Computed values

1. MgGa (P-6m2), (11-20) facet, 9.5 Å slab: DFT (r2SCAN) theoretical VBM–CBM gap 0.00 eV
2. Sc2MnFeCGe2 (Cm), (010) facet, 9.2 Å slab: DFT (r2SCAN) theoretical VBM–CBM gap 0.00 eV
3. VPt4Pd2 (C2/m), (110) facet, 7.0 Å slab: hybrid DFT (HSE06) theoretical VBM–CBM gap 0.00 eV
4. CaMgGa2Al (I-4m2), (100) surface, 6.4 Å film: r2SCAN+rVV10 theoretical VBM–CBM gap 0.00 eV